Computed values

dangling bond on twofold Si-coordinated N with H added near the Si3N4/Si(001) interface, 3.4 Å from interface 1 on the amorphous Si3N4 side by r²SCAN (remark: one site in one model; this method missed its lab check) -> bond length N-H (q = 0) 1.022 Å, harmonic wavenumber of the N-H stretching vibration for charge state 0 3421 cm^-1, anharmonic ν̃(N–H) stretch, charge state 0 3272 cm^-1, harmonic N-D bond-stretching wavenumber, charge state q = 0 2499 cm^-1, anharmonic N–D stretching-mode wavenumber (q = 0) 2420 cm^-1
N dangling bond (backed by three Ga) with added H near the interface of SiO2 on the polar faces of GaN, 1.1 Å from the SiO2/N-face GaN(000-1) interface (interface 2), on the GaN side by r²SCAN (remark: one site in one model; this method missed its lab check) -> bond length N-H (q = 0) 1.027 Å, harmonic wavenumber of the N-H stretching vibration for charge state 0 3329 cm^-1, anharmonic ν̃(N–H) stretch, charge state 0 3164 cm^-1, harmonic N-D bond-stretching wavenumber, charge state q = 0 2433 cm^-1, anharmonic N–D stretching-mode wavenumber (q = 0) 2344 cm^-1
gaseous N2H2, name: diazene by ωB97X-D3(BJ) -> N-H bond distance 1.032 Å, N–N distance 1.233 Å